{"formula": "B2AsP", "sg": "I-42d", "case": "(110) facet", "xc": "r²SCAN+rVV10", "specific surface energy [J m-2]": 2.04}
{"formula": "fluorite CaF2(111) covered by cubic LaMg(100)", "xc": "r²SCAN+rVV10", "remark": "this method failed a lab check: work of separation", "work of separation W_sep [J m-2]": 0.492}
{"formula": "cubic InP(110) covered by tetragonal SrHCl(001), coincidence cell 2", "xc": "r²SCAN+rVV10", "work of separation W_sep [J m-2]": 0.401, "minimum interfacial distance [angstrom]": 2.86, "potential step due to the interface dipole [eV]": -0.544}
{"formula": "cubic CeO2(110) covered by tetragonal CoPt(100)", "xc": "r²SCAN+rVV10", "remark": "this method failed a lab check: work of separation", "work of separation W_sep [J m-2]": 2.42}
{"formula": "V6Ga2N", "sg": "I4/mmm", "xc": "r2SCAN", "maximum local magnetic moment [Bohr magnetons]": 0.86, "magnetisation μ_0M [T]": 0.00, "modulus of the electron spin polarization P(E_F) [%]": 0.00}
{"formula": "cubic TiIr3(111) covered by monoclinic MoO2(010)", "xc": "r²SCAN+rVV10", "work of separation W_sep [J m-2]": 2.81, "minimum interfacial distance [angstrom]": 1.87, "contact potential difference Φ(MoO2) − Φ(TiIr3) [eV]": 1.07}
{"formula": "monolayer PtS2 stacked on monolayer MoxW1−xS2 (x = 0.5)", "xc": "r²SCAN+rVV10 with HSE06 band edges", "remark": "this method failed a lab check: barrier for holes", "VBO (Mo0.5W0.5S2 − PtS2) [eV]": 0.833}
{"formula": "cubic Ge(100) covered by cubic SnF3(100)", "xc": "r²SCAN+rVV10", "work of separation W_sep [J m-2]": 0.467, "minimum interfacial distance [angstrom]": 1.98, "potential step due to the interface dipole [eV]": 0.732}
{"formula": "cubic CaS(100) covered by cubic HoTe(100)", "xc": "r²SCAN+rVV10", "minimum interfacial distance [angstrom]": 2.90, "potential step due to the interface dipole [eV]": 0.542}
{"formula": "Fddd Sc2S3(001) on Fd-3m Bi2Sn2O7(110)", "xc": "r²SCAN+rVV10", "work of separation W_sep [J m-2]": 0.812, "minimum interfacial distance [angstrom]": 2.06, "potential step due to the interface dipole [eV]": -0.0179}
{"formula": "I4/mcm CoSn2(101) on Fd-3m C(110), fit 3", "xc": "r²SCAN+rVV10", "minimum interfacial distance [angstrom]": 2.02}
{"formula": "CsCl-type FeTi", "xc": "r2SCAN", "bulk modulus B_0 [GPa]": 207}
{"formula": "rhombohedral Ga2O3(10-11)/scheelite-type ZrGeO4(001) interface", "xc": "r²SCAN+rVV10 with HSE06 band edges", "VBO (Ga2O3 − ZrGeO4) [eV]": 0.306, "CBO (Ga2O3 − ZrGeO4) [eV]": -0.881}
{"formula": "TiS3 monolayer on an Ag(100) electrode", "xc": "r²SCAN+rVV10", "W_ad (unrelaxed) [J m-2]": 0.785, "vertical separation d_z at the interface [angstrom]": 2.59, "WF of the contact [eV]": 4.29, "E_vac(with sheet) − E_vac(without sheet) [eV]": 0.631}
{"formula": "cubic CsCl(110) covered by hexagonal MoSe2(0001)", "xc": "r²SCAN+rVV10", "work of separation W_sep [J m-2]": 0.272, "minimum interfacial distance [angstrom]": 3.70, "potential step due to the interface dipole [eV]": 0.472}
{"formula": "Ba3ZnNb2O9 (barium zinc niobate)", "sg": "P-3m1", "xc": "r2SCAN", "bulk modulus B_0 [GPa]": 148}